Computed values

Compound, Space group, Method, Volume per atom [Å³/atom]
rhombohedral SiBiTe3, R-3, SCAN+rVV10, 33.4
orthorhombic Ba3GeO, Imma, HISS+SOC, 30.8